DFT results

We ran r2SCAN meta-GGA on BaLa3Al4O12 (space group Im-3m) (remark: the magnetic order is undecided) and found that its maximum magnetic moment on an individual atom is 0.08 Bohr magnetons, its saturation magnetisation μ_0M_s is 0.05 T and its Fermi-level spin polarization magnitude is 75 %.
When Nb₂Se₃ (space group P-62c, #190) is calculated with r2SCAN+rVV10, the density is 6.77 g cm⁻³, the energy above the lowest-energy combination of other phases is 32 meV atom⁻¹, the atomization energy per atom is 5.34 eV per atom and the electronic DOS g(E_F) is 0.29 per eV per atom. Experimentally, Nb2Se3 (Mo2S3 type, P21/m) has a density of 7.012 g/cm³ (X-ray density, X-ray diffraction).
We ran r2SCAN+rVV10 on Cs2PdAu2 (space group Cmce) and found that its density is 8.58 g cm⁻³, its energy above the lowest-energy combination of other phases is -10 meV atom⁻¹, its atomization energy per atom is 2.99 eV per atom and its electronic DOS g(E_F) is 0.23 per eV per atom.
We ran r2SCAN+rVV10 on the (100) surface of Ca2GeSe4 (space group Pnma) (atoms: as cut, against: water) and found that its semilocal IP is 4.00 eV, its CBM depth below vacuum (semi-local functional) is 1.83 eV, its driving force for photocatalytic hydrogen evolution at pH 7 (semilocal DFT) is 2.19 eV, its semilocal DFT driving force for water oxidation at pH 7 is -1.26 eV and its limiting driving force for water splitting at pH 7 (semilocal DFT) is -1.26 eV.
When As₂OSr₄ (space group P4/nmm, #129) is calculated with r2SCAN meta-GGA, the density is 4.25 g cm⁻³, the energy above the lowest-energy combination of other phases is 70 meV atom⁻¹ and the atomization energy per atom is 4.03 eV per atom.
When AlSiTe (space group R-3m) is calculated with r2SCAN meta-GGA, the mean atomic volume is 28.0 Å³ per atom.
We ran r2SCAN meta-GGA on Al₂Ca₃Hf₂O₁₂Si (space group I-42d, #122) and found that its calculated band gap is 5.31 eV.
We ran r2SCAN+rVV10 on LiGdHg30Se8S24 (space group Cm) and found that its mean atomic volume is 26.4 Å³ per atom.
We ran r2SCAN+rVV10 on AsCs₃Se₃ (space group P2₁3, #198) and found that its formation energy from the elements is -1.10 eV per atom.
When Li₂O₂Pb (space group C2/c, #15) is calculated with r2SCAN meta-GGA, the net magnetization is 0.00 μB per atom.
We ran r2SCAN+rVV10 on Li3Sr2Bi (space group R-3m) and found that its maximum magnetic moment on an individual atom is 0.11 Bohr magnetons, its saturation magnetisation μ_0M_s is 0.00 T, its Fermi-level spin polarization magnitude is 0.00 % and its energetic preference for ferromagnetism over the lowest-lying alternative ordering is -33 meV per magnetic atom.
We ran DFT (PBEsol) on BIr₃Pr (space group Cm, #8) and found that its mean atomic volume is 15.4 Å³ per atom.
We ran r2SCAN meta-GGA on CuHfInSe₃ (space group Cmcm, #63) and found that its bulk modulus is 39 GPa.
When Si-site Ga (Ga_Si) in Al₃As₅BeSi (space group P2, #3) is calculated with a hydrogen-like model (on r2SCAN's band mass) (remark: a hydrogen-like estimate), the Ga acceptor binding energy measured from the VBM is 0.07 eV and the ionisation energy of the defect's deepest level with respect to the closer band edge is 0.07 eV.
We ran r2SCAN meta-GGA on FeIr₂Mg₂ (space group P4/nmm, #129) and found that its net magnetization is 0.00 μB per atom.
We ran r2SCAN meta-GGA on Hf₃In₂N₂ (space group R-3m, #166) and found that its formation energy from the elements is -1.11 eV per atom.
We ran HSE06 hybrid DFT on Ge₁₁O₄₈TaTi₁₁Tl (space group Amm2, #38) and found that its formation energy from the elements is -2.37 eV per atom.
We ran HSE06+D3 on O₅TiTl₂ (space group Pnma, #62) and found that its formation energy from the elements is -1.62 eV per atom.
We ran r2SCAN+rVV10 on the (110) face of As₁₆Ga₂In₁₂LiMgMn (space group C2, #5) and found that its γ_surf is 0.71 J m-2.
When the (010) face of wurtzite-stannite Cu₂HgS₄Si is calculated with r2SCAN meta-GGA, the γ_surf is 0.22 J m-2.
When the (112) face of Pd₂Ti (space group I4/mmm, #139) is calculated with r2SCAN meta-GGA, the E_vac − E_F is 4.08 eV.
We ran HSE06 hybrid DFT on RhTi3V4S14 (space group P3) and found that its calculated band gap is 0.47 eV.
When Mo₁₅O₄₇Pt (space group P1, #1) is calculated with r2SCAN meta-GGA, the maximum magnetic moment on an individual atom is 0.74 Bohr magnetons, the saturation magnetisation μ_0M_s is 0.00 T and the energetic preference for ferromagnetism over the lowest-lying alternative ordering is -3 meV per magnetic atom.
When the (001) face of N₈O₂Ti₉ (space group C2/m, #12) is calculated with r2SCAN meta-GGA, the γ_surf is 1.11 J m-2.
We ran r2SCAN meta-GGA on MgNb₃Ru₄ (space group I4/mmm, #139) and found that its shear modulus of elasticity is 100 GPa and its Young's modulus E is 261 GPa.
When Cs₃Pt₂ (space group R-3, #148) is calculated with r2SCAN+rVV10, the mean atomic volume is 39.3 Å³ per atom.
When the (041) face of BMoTc₂ (space group Cmcm, #63) is calculated with r2SCAN meta-GGA, the γ_surf is 3.27 J m-2.
When CaO is calculated with G0W0 with the Bethe-Salpeter equation (from r2SCAN) (remark: estimated for the indirect exciton, with the direct one at 6.37 eV), the calculated G0W0+BSE optical gap is 5.92 eV. Experimentally, it has a band gap of 7.0 eV.
When NaAlSe2 (space group C2/c) is calculated with r2SCAN+rVV10, the density is 3.53 g cm⁻³, the energy above the lowest-energy combination of other phases is -56 meV atom⁻¹ and the atomization energy per atom is 3.78 eV per atom.
We ran r2SCAN+rVV10 on KSScSe (space group R3m, #160) and found that its formation energy from the elements is -1.97 eV per atom.
When a neutral vacant O site (Va_O) in NaO₆Si₂Ti (space group C2/c, #15) is calculated with r2SCAN with the RPA's correction, the RPA-corrected oxygen vacancy formation energy is 5.83 eV.
We ran r2SCAN meta-GGA on Li7Ta11N16 (space group P2/m) and found that its shear modulus of elasticity is 176 GPa and its Young's modulus E is 419 GPa.